Calculated properties

Mo3MnSn2C2 (space group P3m1); HLE17; magnetization M: 0.34 Bohr magnetons per atom
Co2NiPdSi4 (space group P1, #1), SL with (m, n) = (1, 1); PET-OMat-S (machine-learned potential); Debye temperature (elastic): 449.3 K
Cr3Sn (space group Pm-3n, #223); r²SCAN; density of electronic states g(E) within roughly 0.4 eV on either side of the Fermi level: 0.906 states/eV per atom
CuIrAl10 (space group Pmmm, #47), SL with (m, n) = (2, 2); r²SCAN; average volume per atom: 15.1 Å³ per atom